{"compound": "melt-quenched amorphous InGaZnO₄ (quench rate 3 K/ps)", "system": "O atom (bonded to 2 In and 1 Zn; 3.02 Å from the defect) at interstitial H (charge +1; as a hydroxyl; nearest metals Ga at 2.5 Å, Ga at 2.6 Å, In at 2.6 Å, In at 2.7 Å and In at 2.7 Å)", "method": "LAK on r2SCAN geometries", "remark": "such values missed their lab check; a learned potential made the glass", "oxygen-17 quadrupolar coupling C_Q [MHz]": 3.96}